We ran r²SCAN+rVV10 on Li3Pb2PaSe6 in C2/m and found that its calculated band gap is 1.25 eV. We ran r²SCAN shifted to the HSE06 gap on rhombohedral Hf7Ca2O16 in R-3 and found that its refractive index at 589 nm (across c) is 2.03 and its refractive index at 589 nm (along c) is 2.06. When triclinic Hg2LiRbF8 in P-1 is calculated with r2SCAN meta-GGA, the energy above hull is 41 meV/atom, the cohesive energy is 2.73 eV/atom, the density is 5.49 g/cm³ and the formation energy with spin-orbit coupling is -1.886 eV/atom. We ran r2SCAN meta-GGA on tetragonal Co2CaSiP in I4mm and found that its elastic constant (C11) is 238 GPa, its elastic constant (C12) is 42.1 GPa, its elastic constant (C13) is 70.2 GPa, its elastic constant (C33) is 165 GPa, its elastic constant (C44) is 104 GPa and its elastic constant (C66) is 98.3 GPa.